According to PET-OMAD-S+D3(BJ) (machine-learned potential), ordered W0.5Mo0.5SSe (P-6m2) has a Voigt–Reuss–Hill shear modulus of 50.99 GPa, a modulus of elasticity (Hill average) of 125.8 GPa, a c11 of 226.1 GPa, a c12 of 62.70 GPa, a c13 of 23.47 GPa and a c33 of 102.6 GPa. At the PET-OMat-S (machine-learned potential) level, Ca2TiRuO6 (P4/mmm) shows a Voigt–Reuss–Hill shear modulus of 78.88 GPa, a modulus of elasticity (Hill average) of 205.5 GPa, a c11 of 275.1 GPa, a c12 of 140.1 GPa, a c13 of 110.2 GPa and a c33 of 292.9 GPa. At the PET-OMat-S (machine-learned potential) level, ordered HgSe0.5Te0.5 (R3m) shows a Voigt–Reuss–Hill shear modulus of 14.08 GPa, a modulus of elasticity (Hill average) of 37.42 GPa, a c11 of 59.69 GPa, a c12 of 26.85 GPa, a c13 of 22.53 GPa and a c33 of 64.25 GPa. According to MACE-MPA-0 (machine-learned potential), MnFe6Pt (P4/mmm) has a Voigt–Reuss–Hill shear modulus of 51.73 GPa, a modulus of elasticity (Hill average) of 137.1 GPa, a c11 of 160.9 GPa, a c12 of 95.22 GPa, a c13 of 131.5 GPa and a c33 of 168.9 GPa. According to GFN1-xTB (tight binding), Bi6Te5Se (P3m1) has a Voigt–Reuss–Hill shear modulus of 25.49 GPa, a modulus of elasticity (Hill average) of 68.53 GPa, a c11 of 112.6 GPa, a c12 of 40.46 GPa, a c13 of 66.65 GPa and a c33 of 87.93 GPa. At the PET-OMat-S (machine-learned potential) level, ordered Mg0.8Zn0.2S0.4Te0.6 (R3m) shows a Voigt–Reuss–Hill shear modulus of 15.67 GPa, a modulus of elasticity (Hill average) of 41.76 GPa, a ν (Hill average) of 0.332, a longitudinal wave velocity of the polycrystalline aggregate of 4.205 km s⁻¹, a transverse elastic wave velocity in the polycrystal of 2.108 km s⁻¹ and a θ_D^el of 229.9 K. According to PET-OMAD-S (machine-learned potential), ordered AgGa0.5Al0.5S2 (I-4) has a Voigt–Reuss–Hill shear modulus of 19.30 GPa, a modulus of elasticity (Hill average) of 53.01 GPa, a c11 of 89.54 GPa, a c12 of 65.07 GPa, a c13 of 59.95 GPa and a c33 of 82.50 GPa. At the PET-OMAD-S (machine-learned potential) level, Nb6PbSn (Pm-3) shows a Voigt–Reuss–Hill shear modulus of 45.12 GPa, a modulus of elasticity (Hill average) of 123.2 GPa, a c11 of 241.0 GPa, a c12 of 107.1 GPa and a c44 of 34.48 GPa. At the PET-OMat-S (machine-learned potential) level, Mo3N2 (R3m) shows a Voigt–Reuss–Hill shear modulus of 67.35 GPa, a modulus of elasticity (Hill average) of 187.8 GPa, a c11 of 414.8 GPa, a c12 of 218.6 GPa, a c13 of 252.4 GPa and a c33 of 394.8 GPa. According to PET-OMat-S (machine-learned potential), CuRu (Pm-3m) has a Voigt–Reuss–Hill shear modulus of 67.61 GPa, a modulus of elasticity (Hill average) of 183.2 GPa, a c11 of 229.0 GPa, a c12 of 200.4 GPa, a c44 of 163.2 GPa and a ν (Hill average) of 0.355. At the PET-OMat-S (machine-learned potential) level, FePtCo6 (Cmcm) shows a Voigt–Reuss–Hill shear modulus of 83.20 GPa, a modulus of elasticity (Hill average) of 213.5 GPa, a ν (Hill average) of 0.283, a longitudinal wave velocity of the polycrystalline aggregate of 5.054 km s⁻¹, a transverse elastic wave velocity in the polycrystal of 2.780 km s⁻¹ and a θ_D^el of 406.9 K. According to PBEsol, ordered Ga0.5Al0.5As0.25Sb0.75 (R3m) has a Voigt–Reuss–Hill shear modulus of 27.72 GPa, a modulus of elasticity (Hill average) of 71.24 GPa, a c11 of 93.66 GPa, a c12 of 40.85 GPa, a c13 of 29.44 GPa and a c33 of 110.0 GPa. At the PET-OMAD-S+D3(BJ) (machine-learned potential) level, Hf3GeO8 (R-3) (remark: doubtful) shows a Voigt–Reuss–Hill shear modulus of 114.1 GPa, a modulus of elasticity (Hill average) of 297.4 GPa, a c11 of 442.5 GPa, a c12 of 179.8 GPa, a c13 of 145.6 GPa and a c33 of 441.6 GPa. At the MACE-MPA-0 (machine-learned potential) level, ordered Cd0.75Hg0.25S0.5Se0.5 (Pmm2) shows a Voigt–Reuss–Hill shear modulus of 13.56 GPa, a modulus of elasticity (Hill average) of 36.85 GPa, a ν (Hill average) of 0.359, a longitudinal wave velocity of the polycrystalline aggregate of 3.335 km s⁻¹, a transverse elastic wave velocity in the polycrystal of 1.563 km s⁻¹ and a θ_D^el of 171.7 K. According to SevenNet-0 (machine-learned potential), ordered CuIn0.5Al0.5O2 (P2/m) has a Voigt–Reuss–Hill shear modulus of 41.41 GPa and a modulus of elasticity (Hill average) of 113.2 GPa. According to PBE+D3(BJ), HfSnSSe3 (P3m1) has a Voigt–Reuss–Hill shear modulus of 23.45 GPa, a modulus of elasticity (Hill average) of 57.79 GPa, a c11 of 117.5 GPa, a c12 of 27.63 GPa and a c13 of 11.58 GPa.